First-principles data

With r²SCAN, we obtain for Mg2Sc (space group I4/mmm) an average Bader volume of Sc of 18.9 Å3 and an average Bader volume of Mg of 25.1 Å3.
Calculations on Ga2IrMgSr2 (space group Ibam) with r²SCAN yield an average Bader volume of Sr of 23.1 Å3, an average Bader volume of Mg of 7.9 Å3, an average Bader volume of Ir of 27.1 Å3 and an average Bader volume of Ga of 34.9 Å3.